When the (100) surface plane of tetragonal HfPdCuSi2 in I-4m2, #119 (3.8 Å film) is calculated with HSE12s (remark: doubtful: it includes the strain energy of another functional's geometry), the surface formation energy is 1.92 J m⁻². When Si substituting for N (site 3 of 3) in Ca2LaTaN4 in Pmn21 (1 in 16) is calculated with HSE06 hybrid DFT, the unit-cell edge length a is 7.683 Å, the lattice parameter b is 6.762 Å, the lattice parameter c is 5.692 Å, the d_avg (doped site to nearest atom) is 2.483 Å and the change in average atomic volume is 4.942 %. We ran GGA-PBEsol on a neutral missing Cu atom in rhombohedral LaPdCuZn in R3m, #160 (32-atom cell, from the pure elements) and found that its formation energy E_f is 0.48 eV. We ran r2SCAN meta-GGA on the (10-10) surface of Zr3CoAl3Sn2 in P-62m (18.1 Å film) and found that its work function Φ is 3.75 eV. When a Li-for-Pd substitution in rhombohedral PdNi3GeSi3 in R3, #146 (1 in 4) is calculated with SG4, the density of states N(E) averaged over approximately EF ± 0.4 eV is 0.406 states/eV per atom. When the (110) surface plane of tetragonal Ti3FeIr2 in P4/mmm, #123 (10.3 Å film) is calculated with HSE12, the calculated energy band gap is 0.00 eV. When the (11-20) surface plane of hexagonal Ti4CrAlC2 in P-6m2, #187 (6.0 Å film) is calculated with GGA-PBEsol (remark: doubtful), the surface formation energy is 2.39 J m⁻². We ran GW (G0W0 from PBEsol) on monoclinic HfZrSe2H4 in Pm, #6 and found that its calculated energy band gap is 1.12 eV.